(101) surface of α-cristobalite SiO2 with a single-silanol density of 4.9 nm⁻², etch step (*CH2)Si(CH3)3 + H2O(g) → *CH3 + Si(CH3)3(OH)(g) (H2O breaking the last Si-C back bond), 1.63 nm² surface cell / rev-vdW-DF2//r²SCAN+rVV10 (remark: r2SCAN+rVV10 missed its lab check on barriers) / activation barrier relative to the adsorbed reactants 1.94 eV / transition-state energy relative to the separated reactants 1.34 eV / activation energy of the reverse reaction starting from the adsorbed products 2.66 eV